DFT results

We ran DFT-PBEsol on NiPdPt2Sn2 in Pm (remark: doubtful: a label or description may not fit the structure that was computed) and found that its energy of mixing from PdPtSn and NiPtSn in the P21/m structure is 29.88 meV/atom. When the (11-20) NaLiBe₂As₂ surface in P-3m1, trigonal (film thickness 3.8 Å) is calculated with TPSS, the ionization energy is 4.12 eV. We ran HSE12s on Ti₂NbCo₆Pt₃ in Pm, monoclinic and found that its density of states within about 0.4 eV of the Fermi level is 0.322 states/eV per atom. We ran r2SCAN+SOC on the point defect In(Mg) in Mg₂HfPd₉ in P4/mmm, tetragonal (sublattice concentration 1/4) and found that its density of states within about 0.4 eV of the Fermi level is 0.700 states/eV per atom. We ran PBEsol+DMFT on a (101) film of Zr3Fe2Au (about 9 Å thick (on the ordered crystal's own axes), with Mn for the outermost Fe) and found that its theoretical band gap is 0.00 eV. We ran DFT-PBEsol on CdO in I4/mcm, tetragonal and found that its density of states within about 0.2 eV of the Fermi level is 0.092 states/eV per atom. When the (11-20) Pt₂Zn₄AlSi surface in P-6m2, hexagonal (film thickness 4.2 Å) is calculated with DFT-PBEsol, the work function is 4.61 eV. We ran DFT-PBEsol on the point defect Al(Ni)[0] in VNi₂Al in P4/mmm, tetragonal (simulation box of 32 atoms) and found that its density of states within about 0.4 eV of the Fermi level is 0.875 states/eV per atom. When a (001) thin film of ZrAuAl₂ (roughly 13 angstroms thick, using the ordered phase's crystallographic axes, outermost aluminum atoms replaced by gallium) is calculated with DFT-PBEsol, the work function is 4.42 eV. We ran DFT-PBEsol on the (0 0 1) BaPt₄Si₄ surface in I4/m, tetragonal (film thickness 4.6 Å) and found that its work function is 4.83 eV. We ran SG4 on HgZnSTe in P-4m2, tetragonal and found that its elastic constant C11 is 83.70 GPa, its elastic constant C12 is 32.93 GPa, its elastic constant C13 is 46.64 GPa, its elastic constant C33 is 69.22 GPa and its elastic constant C44 is -2.56 GPa. When Ir₆Al₂B in Fm-3m, cubic is calculated with DFT-HSE06, the density of states within about 0.2 eV of the Fermi level is 0.344 states/eV per atom. When Ge substituting for Si (site 3 of 3) in Mn3Fe8Si5 in Pm-3m (20% Ge) is calculated with DFT-PBEsol, the lattice constant a is 5.531 Å, the mean distance from the doped site to its 8 nearest neighbours is 2.414 Å and the change in volume per atom is 1.384 %. We ran DFT-PBEsol on Cu₄AlGa₃Te₈ in C2, monoclinic and found that its mean electron mass is 0.05 m_e. We ran DFT-PBEsol on NaLi₂CrO₄ in I-42m, tetragonal and found that its density of states within about 0.4 eV of the Fermi level is 0.326 states/eV per atom, its spin polarisation near the Fermi level is 98.44 % and its largest spin moment on one atom is 0.792 μB. When S substituting for Te (site 1 of 2) in TiTe2 in P63mc (1 in 16) is calculated with r2SCAN+D3(BJ), the density of states within about 0.4 eV of the Fermi level is 0.424 states/eV per atom.